DFT results

PdKRb2F6 in I4/m
functional: vdW-DF3-opt1
E_f: -2.3 eV/atom